Q: What does r²SCAN+rVV10 give for amorphous HfO2 with an initial OH coverage of 6.7 nm⁻², after substitution of 0.8 OH/nm² by Cl (1.20 nm² supercell) (remark: from a provisional projection; one patch of a glass that a learned potential made)?
A: The mean ICOHP per Cl–Hf bond, added Cl with 1 Hf neighbours is -4.30 eV and the ICOBI_avg (Cl–Hf) for added Cl with 1 Cl–Hf bonds is 0.67.